Computed values

| Compound | Symmetry | System | Theory | Remark | Result |
|---|---|---|---|---|---|
| Hf3Au5 | P4/mmm | (110) surface, 4.9 Å film | r2SCAN | - | mean distance to the nearest neighbour 2.777 Å; distance between the film's outermost nuclei 2.714 Å; shortest distance between two atoms 2.739 Å |
| SnCs<sub>2</sub>Cl<sub>4</sub>I<sub>2</sub> | I4/mmm | - | PET-OMAD-S (machine-learned potential) | - | volume 34.9 Å³/atom |
| CuSr<sub>2</sub>O<sub>2</sub>ClI(100) | I4mm | 4.0 Å thick film | BEEF-vdW | - | density of states within about 0.2 eV of the Fermi level 0.209 states/eV per atom |
| Fe<sub>4</sub>NbB<sub>2</sub> | - | slab model of the (100) surface, thickness: approx. 8 Å, indexing: ordered cell, substitution: Co for outermost Fe | HSE06 | doubtful | work function 4.46 eV |